Calculated properties

Q: What does DFT-r2SCAN give for the (100) surface of Ni2ZnGe (Fm-3m) (ending in half a plane of Ni over ZnGe)?
A: The perpendicular relaxation of the outermost nickel atoms away from the slab's central plane is -0.33 Å.

Q: What does DFT-r2SCAN give for Ba2TiO4 (P21/c)?
A: The calculated band gap is 4.8 eV.

Task: estimate the DFT-HSE06 result for Ca5Ga2Sb6 (010) (Pbam, No. 55) (top layer Sb, then Sb and Ca, from the bulk band edges).
Answer: ionization energy 4.0 eV

Task: estimate the r²SCAN with HSE06 band edges result for a silicon atom occupying an antimony lattice site (SiSb) in LaSbO4 (P2_1/c, No. 14) (remark: further charges may be stable).
Answer: zero-phonon line for electron capture in charge state 0 3.37 eV, d_FC (electron capture, initial charge state 0) 1.78 eV, mean phonon energy of the q → q − 1 electron-capture transition with q = 0 62 meV, lower limit of the Huang-Rhys parameter for electron capture at q = 0 28.8, classical CC-diagram barrier to nonradiative electron trapping by a defect of charge 0 0.36 eV and emission peak energy for radiative electron capture in charge state 0 1.60 eV

Q: What does DFT-r2SCAN give for LiPdGaF6 (10-10) (P-31c, No. 163) (top layer LiF2 (out of LiGaF4), then GaF2 (out of LiGaF4) and Pd2F4)?
A: The occupied surface-state level above the bulk VBM is 0.26 eV, the offset of the empty surface band minimum below the bulk CBM is 0.72 eV and the direction-averaged surface stress (tensile positive) is 0.2 N/m.

Q: What does DFT-r2SCAN give for a self-trapped electron in Li2CaGeO4 (I-42m)?
A: The trapping energy E_trap is 0.06 eV, the energy level below the conduction band minimum is 2.30 eV and the structural distortion energy ΔE_dist is 2.24 eV.

Task: estimate the DFT-HSE06 result for LiSr3RuO6 (01-12) (R-3c, No. 167) (top layer a half layer of LiSr, then O, from the bulk band edges).
Answer: ionization energy 4.0 eV

Task: estimate the r²SCAN with HSE06 band edges result for Cr on Cu's site in SrCuSeF (P4/nmm) (in the growth that favours it most).
Answer: E_f(q = +2, E_F = E_VBM) 1.14 eV, E_f(q = +1, E_F = E_VBM) 0.76 eV, E_f(q = 0, E_F = E_VBM) 1.57 eV and E_f(q = -1, E_F = E_VBM) 4.12 eV